Compound; Space group; Theory; Remark; CdHgZn₂Te₄–CdHgZn₂Se₄ mixing energy (Pm endmembers as reference) [meV per atom]
ordered Cd₀.₂₅Hg₀.₂₅Zn₀.₅Te₀.₂₅Se₀.₇₅; Pm, No. 6; PBEsol+D3(BJ); doubtful: it includes the strain energy of another functional's geometry; 21.69